Computed values

* SnPbSi2O8 (Cmmm): DFT-r2SCAN formation energy -1.96 eV per atom
* HfZn₃ intermetallic (Pm3̄m, no. 221): DFT-PBEsol formation energy -0.20 eV per atom
* Pb₂GeSSe₂ (Imm2, no. 44): DFT (LDA) (remark: doubtful: it includes the strain energy of another functional's geometry) formation energy -0.40 eV per atom
* lanthanum scandium oxide La₄Sc₂O₉ (P3̄m1, no. 164): DFT-r2SCAN formation energy -3.59 eV per atom
* PNO₂Br₆ (C2/m, no. 12): rVV10 formation energy -0.26 eV per atom
* hafnium nickel germanide HfNi₆Ge (P6̄m2, no. 187): DFT-r2SCAN formation energy -0.26 eV per atom
* rubidium mercury telluride Rb₂HgTe (Fm3̄m, no. 225): PET-OMat-S (machine-learned potential) formation energy -0.76 eV per atom
* strontium palladium chloride SrPdCl₆ (R3̄m, no. 166): DFT (LDA) (remark: doubtful: it includes the strain energy of another functional's geometry) formation energy -1.35 eV per atom